Calculated properties

formula & space group & case & method & remark & result \\
\hline
MnAgAl$_2$ (110) surface & P4/mmm & 7.9-Å-thick slab & LDA & - & density of states within about 0.2 eV of the Fermi level 0.584 states/eV per atom; largest spin moment on one atom 3.412 μB \\
Mg$_5$Zn (110) surface & P4/mmm & 8.9-Å-thick slab & PBEsol & - & density of states within about 0.2 eV of the Fermi level 0.404 states/eV per atom \\
Ni$_2$AgSn (010) surface & Ama2 & 9.6-Å-thick slab & r2SCAN & - & mean distance to the nearest neighbour 2.519 Å; distance between the film's outermost nuclei 8.248 Å; shortest distance between two atoms 2.431 Å \\
CsAgO & I4/mmm & Ni replacing Ag, substituted fraction x = 1/12 & PBEsol & - & calculated gap between filled and empty levels 0.269 eV \\
NaLi2LaP2 & P-3m1 & (11-20) surface, 4.3 Å film & HSE12 & - & ionization potential 4.15 eV \\
chalcopyrite ZnGeAs2 & I-42d & Ti substituting for Zn, 1 in 8 & PBEsol & - & substitution energy 0.71 eV \\
CsSnSb (11$\bar{2}$0) surface & P6$_3$mc & 6.7-Å-thick slab & r2SCAN & - & ionization potential 2.99 eV \\
Hf$_5$PtZn$_4$ & P4/mmm & - & PBEsol & without LO-TO splitting & highest zone-center phonon 173 cm-1 \\
CaB2S4 & Cc & neutral B vacancy (3-fold site), 42-atom cell & HSE06 & - & mean outward shift of the defect site's first shell of neighbours -0.179 Å; largest shift of a host atom 0.950 Å \\
TaSe$_2$H & R3m & neutral Ta-site vacancy, 28-atom supercell & TPSS & doubtful & calculated widest gap near the Fermi level 1.240 eV \\
La$_2$Pd$_3$RuGe$_4$ & P$\bar{4}$m2 & - & HSE06 & - & density of states within about 0.4 eV of the Fermi level 0.357 states/eV per atom \\
BaAu3TlIn2 & Pm & - & SevenNet-l3i5 (machine-learned potential) & - & formation energy -0.44 eV/atom \\
GaAl3AsSb3 & P3m1 & neutral Sb vacancy (site 3 of 3), 32-atom cell & r2SCAN & doubtful & net spin moment of the cell 0.333 μB; largest spin moment on one atom 0.046 μB \\
BaSr$_3$Cu$_2$ (110) surface & C2/m & 4.2-Å-thick slab & vdW-DF2 & doubtful: it includes the strain energy of another functional's geometry & surface energy 0.38 J/m2 \\
Ba8Ca & I4/mmm & (100) surface, 6.4 Å film & PET-MAD-S 1.6 (machine-learned potential) & - & surface energy 0.34 J/m2 \\
Si$_5$C$_3$ & I$\bar{4}$2m & - & r2SCAN & - & volume 12.4 Å³/atom \\
Ag$_2$CuAlSe$_4$ & I$\bar{4}$ & neutral O interstitial, 32-atom simulation cell, with respect to the elemental phases & MACE-MPA-0 (machine-learned potential) & - & formation energy -1.61 eV \\
Zn3AsBr2I & Pm, monoclinic & neutral Zn vacancy defect (v_Zn) (next to 1 As, 1 Br and 2 I), 28-atom cell & HSEsol & - & calculated widest gap near the Fermi level 1.868 eV; calculated gap between filled and empty levels 1.868 eV \\
Zr$_4$RuRh (110) surface & P4/mmm & 6.9-Å-thick slab & PBEsol & doubtful & density of states within about 0.2 eV of the Fermi level 1.116 states/eV per atom \\
Cu$_3$FeS$_4$ & I$\bar{4}$2m & - & PBEsol & - & density of states within about 0.4 eV of the Fermi level 0.619 states/eV per atom; spin polarisation near the Fermi level 16.48 %; largest spin moment on one atom 2.349 μB \\
RuCoAl$_2$ & P4mm & - & LDA & - & density of states within about 0.4 eV of the Fermi level 0.612 states/eV per atom \\
Ni$_2$ZrGe$_2$ & P4/nmm & Si replacing Ge (5-fold site), substituted fraction x = 1/16 & rev-vdW-DF2 & - & density of states within about 0.4 eV of the Fermi level 0.534 states/eV per atom \\
TiRh2Pd & P4/mmm & - & PBEsol & - & density of states within about 0.4 eV of the Fermi level 0.803 states/eV per atom \\
W$_7$Mo & R$\bar{3}$m & - & LDA (VWN) & - & density of states within about 0.4 eV of the Fermi level 0.575 states/eV per atom \\